PtAuGa2 (Pmc2_1), (110) facet, 9.3 Å thick film / mBEEF (remark: doubtful: it includes the strain energy of another functional's geometry) / surface energy: 0.91 J/m²
YAgS2 (C2), (100) surface, 13.3 Å film / HSE06 / surface energy: 0.51 J/m²
ScNbSi (I4/mmm), (100) facet, 5.7 Å thick film / r2SCAN / surface energy: 2.02 J/m²
Ir2Ni (Immm), (100) surface, 12.1 Å film / LDA (VWN) (remark: doubtful: it includes the strain energy of another functional's geometry) / surface energy: 3.29 J/m²
Al2SSe2 (Imm2), (010) facet, 11.3 Å thick film / r2SCAN / surface energy: 0.61 J/m²
VCr (Fd-3m), (111) surface, 6.6 Å film / r2SCAN+rVV10 / surface energy: 3.85 J/m²
CoNi4 (R-3m), (10-11) surface, 8.5 Å film / MEAM (force field) / surface energy: 2.01 J/m²
Nb3Ru4Al (P4/mmm), (110) facet, 4.3 Å thick film / r2SCAN+SOC (remark: doubtful: it includes the strain energy of another functional's geometry) / surface energy: 2.22 J/m²
MgHgSe2 (I-42d), (110) facet, 10.6 Å thick film / SevenNet-0 (machine-learned potential) / surface energy: 0.28 J/m²
FrSnTe3 (P-1), (001) surface, 7.1 Å film / PBEsol / surface energy: 0.18 J/m²
SrInClBr2 (P21/m), (010) surface, 11.8 Å film / HSE06 / surface energy: 0.17 J/m²
ZrCu2In (Fm-3m), (110) surface, 9.0 Å film / MACE-MPA-0 (machine-learned potential) / surface energy: 1.25 J/m²
SrZn2In (R3m), (11-20) surface, 8.8 Å film / PBEsol / surface energy: 0.78 J/m²
Ca2ScOsO6 (P21/c), (010) surface, 8.4 Å film / PBEsol (remark: not the ground state) / surface energy: 1.51 J/m²
Ta5W4Al (P4/mmm), (110) facet, 9.2 Å thick film / HSE12s (remark: doubtful: it includes the strain energy of another functional's geometry) / surface energy: 3.00 J/m²
NbMo6 (R-3m), (10-11) surface, 7.6 Å film / r2SCAN / surface energy: 3.30 J/m²